Computed values

Ag2Cu7 [P-31m], neutral Ag vacancy, 27-atom cell by PBEsol -> density of states within about 0.4 eV of the Fermi energy 0.287 states/eV per atom
Y3Pd3Ag2 [P63/mcm] by PBEsol -> V/N 20.7 Å^3/atom
Al₂CaS₂Se₂ [No. 66] by GW (G0W0@r²SCAN) -> calculated largest energy gap near the Fermi level 4.706 eV, calculated energy separation between the highest filled and lowest empty states 4.706 eV
calcium iridium nickel phosphide (CaIrNiP₂) [No. 119], tellurium on the phosphorus site (Te_P), 1 in 10 by rVV10 (remark: doubtful: it includes the strain energy of another functional's geometry) -> substitutional energy 0.98 eV